According to r2SCAN+rVV10, LaMg3As3 (No. 148) has a lanthanum 5d occupation number per atom of 1.9, a lanthanum 4f occupation number per atom of 0.2, a mean energy of the filled lanthanum 4f states measured from the valence band edge of -1.10 eV, an arsenic 4s occupation number per atom of 1.7, a mean energy of the filled arsenic 4s states measured from the valence band edge of -9.91 eV and an arsenic 4p occupation number per atom of 4.6.